{"formula": "Sb2ScFeO6", "sg": "R3m, No. 160", "xc": "WC", "remark": "not the ground state", "largest spin moment on one atom [μB]": 3.695}